Computed values

uncovered (0001) face of alpha-phase Al₂O₃, reaction WF5* → WF4* + F* (further dissociation; following WF6 → WF5* + F*; the grafted W is bonded to three O of the surface), 1.37 nm² slab cell by r2SCAN+rVV10 (remark: the starting surface has a lower form) => d(W–F) at the TS (bond cleaved) 2.54 Å, lower bound on ν_imag at the transition state 126 cm-1